DFT results

Crystal	Symmetry	Case	Method	Remark	Result
C_ad on free-standing ML phosphorene	-	-	HSE06	-	q at EF = E_VBM + Eg/2 0.00 e; maximum stable defect charge q_max 0.00 e; minimum stable charge state -1 e
bare (0001) surface of α-Al2O3	-	Si atom (bonded to 4 Cl) of intact adsorbed SiCl4, coverage 0.73 per nm²	PBEsol ΔSCF on r²SCAN+rVV10 geometries	its lab check passed, but had no case like this; at best metastable, as a reacted form is lower	silicon 2p3/2 ionisation energy referred to the adsorbate-free surface's vacuum level after calibration against a single measured line 109.58 eV
amorphous InGaZnO4	-	H atom (of a hydroxyl; nearest O at 1.005 and 1.70 Å; its O has Ga at 1.89 Å (which has 4 O), Ga at 1.89 Å (4 O)) at interstitial H (charge +1; as a hydroxyl; nearest metals Ga at 2.4 Å, Zn at 2.6 Å, Ga at 2.6 Å, Ga at 3.1 Å and Zn at 3.1 Å)	LAK on r²SCAN geometries	such values missed their lab check, which had only other elements; a learned potential made the glass	²H quadrupolar coupling constant (C_Q) 0.182 MHz; EFG tensor asymmetry 0.11
polar orthorhombic (Pca21) HfO2 with Mg on 3.12% of the cation sites and compensating vacancies on 1.56% of the O sites	-	(001) film at 0% biaxial strain, one quasi-random Hf31MgO63 cell	r²SCAN+rVV10	-	Q_Bader(Mg), mean 1.77 e; Q_Bader(Hf), mean 2.73 e; Q_Bader(O), mean -1.37 e
reaction Si2H6* + Br* → SiH3SiH2* + HBr* on Si-terminated C54-TiSi2(111) precovered with 8.8 Br per nm²	-	1.36 nm² cell	harmonic transition-state theory on r²SCAN+rVV10//rev-vdW-DF2	the same calculation in rev-vdW-DF2 missed its lab check on clean surfaces' barriers; the surface itself rearranges; the layer has a lower arrangement that the search missed; the barrier may be too high, as the path starts above the reactants' lowest state; the layer rearranges into a lower form than its reference; the search may have missed a lower arrangement of the layer; may include a further rebuilding of the surface; the layer is metastable	log10 of the site-normalized forward rate constant in s⁻¹ at unit coverages, 200 °C -11.0; log10 of the site-normalized forward rate constant in s⁻¹ at unit coverages, 300 °C -7.1; log10 of the site-normalized forward rate constant in s⁻¹ at unit coverages, 400 °C -4.4
amorphous In-Ga-Zn oxide (In:Ga:Zn = 4:1:1)	-	In atom (neighbours O at 2.12, 2.13, 2.14, 2.15 and 2.18 Å; nearest metal In at 2.99 Å; 2.16 Å from the defect) with the most spin in its sphere at an O vacancy (charge +1; the missing O was bonded to 4 In; nearest metals In at 2.2 Å, In at 2.3 Å, In at 2.5 Å, In at 2.7 Å and Ga at 3.3 Å)	LAK on r²SCAN geometries	a learned potential made the glass; it may ionize in a larger cell; this form is never the stable one in HSE06	s-orbital spin population in the atom's PAW sphere 0.045 electrons; p spin population ρp inside the atom's PAW sphere 0.040 electrons; d-orbital spin population in the atom's PAW sphere 0.009 electrons
a-Ga-Zn-O (cation ratio Ga:Zn = 2:1)	-	Ga atom (neighbours O at 1.79, 1.86, 1.93 and 1.96 Å; nearest metal Ga at 3.11 Å; 3.97 Å from the defect) at an O vacancy holding one H (charge 0; as H on metal; the missing O was bonded to 2 Ga and 2 Zn; nearest metals Zn at 1.7 Å, Ga at 2.1 Å, Zn at 2.4 Å, Ga at 2.5 Å and Ga at 3.5 Å)	r2SCAN	a learned potential made the glass; this form is never the stable one in HSE06	s-orbital spin population in the atom's PAW sphere 0.005 electrons; p spin population ρp inside the atom's PAW sphere 0.004 electrons; d-orbital spin population in the atom's PAW sphere 0.001 electrons
H at an interstitial site in amorphous In-Ga-Zn oxide (In:Ga:Zn = 1:3:6 at. ratio)	-	154-atom sample no. 1, Fermi level at the conduction band minimum, against ½H2	r2SCAN	a learned potential made the glass; the activation energy is too high, to judge by measurements	combined formation (lowest) and long-range migration energy, E_f + Eb, in the +1 charge state 0.26 eV
zinc-blende indium phosphide	F-43m	substitutional Co impurity at the In site, charge -1, 3 unpaired electrons, no free-carrier scattering, 1e20 defects/cm³	HSE06 (partly with r²SCAN force constants) + T-matrix and Boltzmann transport	the same calculation in r2SCAN missed its lab check on dopants that give free carriers; leaves out scattering by the defect's spin or reorientation	mean rate of pure mass-difference scattering of phonons by defects at 0.5 THz 0.011 ns⁻¹; mean rate of pure mass-difference scattering of phonons by defects at 1 THz 0.20 ns⁻¹; mean rate of pure mass-difference scattering of phonons by defects at 1.5 THz 1.5 ns⁻¹; mean rate of pure mass-difference scattering of phonons by defects at 2 THz 8.9 ns⁻¹; mean rate of pure mass-difference scattering of phonons by defects at 3 THz 61 ns⁻¹
ZnTe	F-43m	interstitial Al	r²SCAN+rVV10	the spin is unsure; a lower state may be missing	no. of unpaired e⁻ (charge +3) 0.0; no. of unpaired e⁻ (charge -1) 0.0
wurtzite gallium nitride	-	substitutional Fe impurity at the Ga site, charge 0, spin 5/2, about C3v symmetry, nucleus: Ga with 4 N at 1.94 to 1.95 Å, 3.19 Å from the atom with the most spin, mean of 6 alike	r²SCAN on HSE06 geometries	the sign means little, as η is near 1	CQ(⁶⁹Ga) -2.02 MHz
interstitial H near the interface of Al2O3 on Al0.25Ga0.75N(0001)	-	1.4 Å into the amorphous Al2O3 from interface 1, the Ga face, (0001), of Al0.25Ga0.75N against Al2O3, bonded to 1 H at charge +1, bonded to 1 Al + 1 Ga at charge -1	HSE06	one site in one model; shallow levels aren't counted; the defect moves or rebonds away from this site; its depth differs with its charge	stable charge state at the VBM of Al0.25Ga0.75N 1 e; most stable defect charge when the Fermi energy is at the bottom of the Al0.25Ga0.75N conduction band -1 e
clean Ru(0001) surface	-	bis(ethylcyclopentadienyl)ruthenium adsorbed on a full inhibitor layer of 1-hexyne (bound by BuCCH → C6H9* + ½ H2; 6.3 per nm²), less one molecule per cell,, 1.57 nm² cell	transition-state theory on optB88-vdW//r²SCAN+rVV10	not checked against measurements; with estimated vibrations	decadic logarithm of the molecular desorption rate constant in s⁻¹ at 150 °C 9.8; decadic logarithm of the molecular desorption rate constant in s⁻¹ at 250 °C 11.4; decadic logarithm of the molecular desorption rate constant in s⁻¹ at 350 °C 12.5
near-interface Si dangling bond with three Si back-bonds at HfO2/Si(001)	-	0.6 Å into the Si from interface 1, the upper (001) face of Si against HfO2, total charge 0, reaction: Si• + H2O → Si-OH + H	LC-ωPBE	one path at one site in one model; the released atom ends up bonded, not free; an end point may not be fully relaxed; more than one step, with one saddle converged; not checked against measurements	forward activation energy 1.55 eV; back-reaction barrier, Eb,rev 1.12 eV
non-crystalline Si3N4 with 4.3 surface NH2 and 4.3 surface NH per square nanometer	-	reaction N-H* + HfCl4 → N-HfCl3* + HCl at a full inhibitor layer of butanoic acid (bound by nPrCOOH + NH2* → C4H7O2* + NH3; 4.3 per nm²), 1.16 nm² cell	optB88-vdW//r²SCAN+rVV10	not checked against measurements; from a constrained structure, not a true saddle; its edge-sharing tetrahedra may be unusually reactive; one patch of a glass that a learned potential made; the slab has a lower form; the true top may be higher	transition-state level, with the zero of energy at the separated reactants 0.27 eV; ΔE‡ (from the adsorbed state) 1.43 eV; inhibitor-induced shift in transition-state energy (inhibited minus uninhibited surface, each at its best site) 1.49 eV
gaseous RuClBr2	-	name: dibromochlororuthenium	PBE0-D3(BJ)//ωB97X-D3(BJ)	not checked against measurements; a ground state's spin is unsure	adiabatic ionisation potential (AIP) 9.17 eV